With r2SCAN+DMFT at 600 K with a fixed double counting, paramagnetic, with an assumed rate for phonons, we obtain for Ho2MgFe3 (R-3m) a ρ(T = 600 K) calculated within DMFT of 107 μΩ-cm.

Calculations on AlB2-type TaB2 (P6/mmm) with r2SCAN+rVV10 yield a magnetization M of 0.0 μ_B/atom.